Simulation summary

Q: What does the Bethe-Salpeter equation (on r²SCAN's bands, from HSE06's gap) give for K2NiF4-type K2MgF4 (gap: HSE06)?
A: The first optically allowed excitonic transition energy (using the HSE06 bandgap) is 7.18 eV.

Q: What does the Bethe-Salpeter equation (on r²SCAN's bands, from HSE06's gap) give for Ba2Si2O5Cl2 [No. 155] (gap: HSE06)?
A: The first optically allowed excitonic transition energy (using the HSE06 bandgap) is 5.49 eV.

Task: estimate the the Bethe-Salpeter equation (on r²SCAN's bands, from HSE06's gap) result for YOBr [No. 129] (gap: HSE06).
Answer: first optically allowed excitonic transition energy (using the HSE06 bandgap) 5.42 eV

Task: estimate the the Bethe-Salpeter equation (on r²SCAN's bands, from HSE06's gap) result for S2O7I6Cl4 [No. 1] (gap: HSE06).
Answer: first optically allowed excitonic transition energy (using the HSE06 bandgap) 1.81 eV

Q: What does the Bethe-Salpeter equation (on r²SCAN's bands, from HSE06's gap) give for RbBF4 [No. 85] (gap: HSE06)?
A: The first optically allowed excitonic transition energy (using the HSE06 bandgap) is 9.16 eV.